arsenopyrite-type FeAsTe, -3% axial strain in the [010] direction; PBEsol; wavenumber of the lowest-lying optical phonon at the Brillouin zone centre (negative if imaginary): 100.6 1/cm